Calculated properties

r2SCAN predicts that Ag at the Σ5 (210)[001] symmetric tilt grain boundary in bcc W (taking the place of tungsten atoms, 1.11 solute atoms per square nanometre) has a shortest Ag-W contact of 2.90 Å, a silver solute charge by Bader partitioning of -0.39 e and an increase in normal expansion over the pure, solute-free grain boundary of 0.01 Å.